We ran HSE06 (partly with r²SCAN force constants) + T-matrix and Boltzmann transport on the Zn interstitial (Zn_i) in beta-Ga2O3 (C2/m) (+2 charge state, excluding phonon scattering by free carriers, isotropic average) (remark: the same calculation in r2SCAN missed its lab check on dopants that give free carriers; the defect's scattering is probably a little low) and found that its κ_lat(300 K) at a defect concentration of 1×10¹⁷ cm⁻³ is 16.2 W/mK, its 300 K lattice thermal conductivity at a defect density of 1E18 cm-3 is 16.2 W/mK, its phononic thermal conductivity at room temperature with 1 × 10¹⁹ defects per cubic centimetre is 15.5 W/mK, its phonon thermal conductivity at room temperature and a defect density of 1 × 10²⁰ cm⁻³ is 11.8 W/mK and its lattice thermal conductivity κ_L (300 K, 1e21 defects/cm³) is 6.08 W/mK. We ran r²SCAN + T-matrix and Boltzmann transport on a substitutional La impurity at the C site (La_C) in 4H-SiC (4H, h-site C, charge +2, 1 unpaired electron, La off-site, no free-carrier scattering, 1×10²⁰ cm⁻³, direction-averaged) (remark: this method missed its lab check on dopants that give free carriers; the defect's scattering is probably a little low; leaves out scattering by the defect's spin or reorientation) and found that its lattice thermal conductivity at room temperature with a boundary scattering length of 20 nm is 21.2 W/mK, its lattice thermal conductivity at room temperature with a boundary scattering length of 100 nm is 39.8 W/mK and its lattice thermal conductivity at room temperature with a boundary scattering length of 1000 nm is 59.5 W/mK.